Computed values

second transition state in the aqueous cleavage of the Si-Sb bond of SiH2(OH)-SbH2 (a cluster model of antimony-doped silicon) by water (helped by H3PO4), 3 further explicit waters, etchant at 1 mol/L, direct path with no adduct; at this point: H transfer
functional: B3LYP-D4/C-PCM
Si–Sb_LG distance (LG: leaving group): 4.304 Å
magnitude of the imaginary frequency ν‡: 1115 cm⁻¹

dissociation of adsorbed Al(CH$_{3}$CH(CH$_{2}$)CH$_{3}$) into adsorbed Al and adsorbed CH$_{3}$CH(CH$_{2}$)CH$_{3}$ on Al/Ru-terminated RuAl(110)
functional: rev-vdW-DF2
remark: this method puts whole depositions too far uphill
surface reaction energy ΔE, each adsorbate in its own cell: 0.07 eV

Cu at the Σ5 (310)[001] symmetric tilt grain boundary in bcc W, occupying W lattice sites, 3.15 solutes per nm²
functional: PBEsol + spin-orbit coupling + Landauer transport
remark: the same calculation in r2SCAN missed its lab check on pure metals' clean boundaries; may not be converged
segregation-induced change in GB specific resistance: 0.33 fΩ m²
resistance-area product: 1.57 fΩ m²
1 − T̄ (T̄ = mean electron transmission probability): 55.8 %
areal Landauer conductance: 0.3563 ×10¹⁵ S/m²

bare Si$_{0.5}$Ge$_{0.5}$(100) in the p(2×2) buckled-dimer reconstruction, etch step SF4(g) → F (on 1 Si) + SF3 (on 1 Ge) (SF4 breaking its S-F bond), simulation cell of 1.22 nm²
functional: rev-vdW-DF2//r2SCAN+rVV10
remark: not checked against measurements; one random arrangement of the alloy
adsorption energy of the pre-reaction complex (negative if exothermic): -0.58 eV
E$_{rxn}$ (product minus isolated reactants): -3.34 eV